Computed values

* formation of [WO2(C6H4NO2)(OH)2]⁻ from [WO3(OH)]⁻ and C6H5NO2 in water, ligand, in any protonation state: picolinate: DLPNO-CCSD(T)/CBS//B3LYP-D4 plus ωB97M-V/SMD solvation with no outer waters (remark: not checked against measurements, and ωB97M-V/SMD's mean absolute error on binding constants is 9.3 log units) log10 of the equilibrium constant at 25 °C 4.0
* the aqueous equilibrium [WO(C6H4O2)(C6H5O2)(OH)] + C6H6O2 ⇌ [WO(C6H4O2)(C6H5O2)2] + H2O, ligand, in any protonation state: catecholate: ωB97M-V/SMD//B3LYP-D4 with 12 explicit outer waters (remark: not checked against measurements, and ωB97M-V/SMD's mean absolute error on binding constants is 2.5 log units) log10 of the equilibrium constant at 25 °C -5.0, standard Gibbs energy of reaction at 25 °C 28.3 kJ/mol
* reaction [CrO2(OH)2] + C2H2O4 ⇌ [CrO2(C2O4)(H2O)] + H2O in aqueous solution, ligand, in any protonation state: oxalate: ωB97M-V/C-PCM//B3LYP-D4 with no outer waters (remark: not checked against measurements, and ωB97M-V/SMD's mean absolute error on binding constants is 9.3 log units) log10 of the equilibrium constant at 25 °C -5.8
* [WO3(H2SiO4)(H2O)]²⁻(aq) + H4SiO4(aq) ⇌ [WO2(H2SiO4)(H3SiO4)(OH)(H2O)]²⁻(aq), ligand, in any protonation state: silicate: r²SCAN-D4/SMD//B3LYP-D4 with 12 explicit outer waters (remark: not checked against measurements, and ωB97M-V/SMD's mean absolute error on binding constants is 2.5 log units) log10 of the equilibrium constant at 25 °C 3.4
* [Zr(OH)2(H2O)6]²⁺ + C2H6O2 = [Zr(C2H5O2)(OH)(H2O)5]²⁺ + 2 H2O (aqueous), ligand, in any protonation state: ethylene glycol: r²SCAN-D4/SMD//B3LYP-D4 with no outer waters (remark: not checked against measurements, and ωB97M-V/SMD's mean absolute error on binding constants is 9.3 log units) log10 of the equilibrium constant at 25 °C 1.9
* [Sb(OH)3](aq) + C10H16N2O8 ⇌ [Sb(C10H13N2O8)](aq) + 3 H2O, ligand, in any protonation state: ethylenediaminetetraacetate: PBE0-D3(BJ)/SMD//B3LYP-D4 with no outer waters (remark: not checked against measurements, and ωB97M-V/SMD's mean absolute error on binding constants is 9.3 log units) log10 of the equilibrium constant at 25 °C 14.5
* reaction [NbO(OH)3(H2O)2] + C2H4O2 ⇌ [NbO(C2H3O2)(OH)2(H2O)2] + H2O in aqueous solution, ligand, in any protonation state: acetate: PBE0-D3(BJ)/SMD//B3LYP-D4 with no outer waters (remark: not checked against measurements, and ωB97M-V/SMD's mean absolute error on binding constants is 9.3 log units) log10 of the equilibrium constant at 25 °C 2.8
* conversion of [TaO(OH)4(H2O)]⁻ by C2H4O3 into [Ta(C2H2O3)(OH)4]⁻ plus 2 H2O in aqueous solution, ligand, in any protonation state: glycolate: PBE0-D3(BJ)/SMD//B3LYP-D4 with 12 explicit outer waters (remark: not checked against measurements, and ωB97M-V/SMD's mean absolute error on binding constants is 2.5 log units) log10 of the equilibrium constant at 25 °C 11.1
* complexation equilibrium [Hf(H3SiO4)(OH)(H2O)5]²⁺ + H4SiO4 ⇄ [Hf(H3SiO4)2(H2O)6]²⁺ in water, ligand, in any protonation state: silicate: r²SCAN-D4/SMD//B3LYP-D4 with no outer waters (remark: not checked against measurements, and ωB97M-V/SMD's mean absolute error on binding constants is 9.3 log units) log10 of the equilibrium constant at 25 °C 0.9
* reaction [MoO(OH)3(H2O)] + C2H2O4 ⇌ [MoO(C2O4)(OH)(H2O)2] + H2O in aqueous solution, ligand, in any protonation state: oxalate: PBE0-D3(BJ)/SMD//B3LYP-D4 with 12 explicit outer waters (remark: not checked against measurements, and ωB97M-V/SMD's mean absolute error on binding constants is 2.5 log units) log10 of the equilibrium constant at 25 °C 7.1
* [RuO(OH)4](aq) + C4H6O6 ⇌ [RuO2(C4H4O6)(H2O)](aq) + 2 H2O, ligand, in any protonation state: L-tartrate: ωB97M-V/SMD//B3LYP-D4 with no outer waters (remark: not checked against measurements, and ωB97M-V/SMD's mean absolute error on binding constants is 9.3 log units) log10 of the equilibrium constant at 25 °C 0.8, standard Gibbs energy of reaction at 25 °C -4.5 kJ/mol
* the aqueous equilibrium [MoO(OH)3(H2O)] + C5H8O2 ⇌ [MoO(C5H7O2)(OH)2(H2O)] + H2O, ligand, in any protonation state: acetylacetonate: r²SCAN-D4/SMD//B3LYP-D4 with 12 explicit outer waters (remark: not checked against measurements, and ωB97M-V/SMD's mean absolute error on binding constants is 2.5 log units) log10 of the equilibrium constant at 25 °C 6.0
* conversion of [Ge(OH)5]⁻ by C2H4O3 into [Ge(C2H2O3)(OH)3]⁻ plus 2 H2O in aqueous solution, ligand, in any protonation state: glycolate: PBE0-D3(BJ)/SMD//B3LYP-D4 with no outer waters (remark: not checked against measurements, and ωB97M-V/SMD's mean absolute error on binding constants is 9.3 log units) log10 of the equilibrium constant at 25 °C 11.8
* addition of neutral C2H2O4 to [ReO3(OH)(H2O)] yielding [ReO3(C2HO4)(H2O)2] in aqueous medium, ligand, in any protonation state: oxalate: ωB97M-V/SMD//B3LYP-D4 with 12 explicit outer waters (remark: not checked against measurements, and ωB97M-V/SMD's mean absolute error on binding constants is 2.5 log units; a species may have a lower form) log10 of the equilibrium constant at 25 °C -1.0, standard Gibbs energy of reaction at 25 °C 5.6 kJ/mol
* the aqueous equilibrium [TiO(OH)4]²⁻ + C6H5NO2 ⇌ [TiO(C6H4NO2)(OH)3]²⁻ + H2O, ligand, in any protonation state: picolinate: ωB97M-V/SMD//B3LYP-D4 with no outer waters (remark: not checked against measurements, and ωB97M-V/SMD's mean absolute error on binding constants is 9.3 log units) log10 of the equilibrium constant at 25 °C 8.9, standard Gibbs energy of reaction at 25 °C -51.0 kJ/mol
* formation of [TeO(C2HO4)2(OH)3]⁻ from [TeO(C2O4)(OH)3]⁻ and C2H2O4 in water, ligand, in any protonation state: oxalate: r²SCAN-D4/SMD//B3LYP-D4 with no outer waters (remark: not checked against measurements, and ωB97M-V/SMD's mean absolute error on binding constants is 9.3 log units) log10 of the equilibrium constant at 25 °C -7.1